DFT results

Q: What does WC give for CuAg$_6$ (Fmmm)?
A: The density of electronic states g(E) within roughly 0.4 eV on either side of the Fermi level is 0.258 states/eV per atom.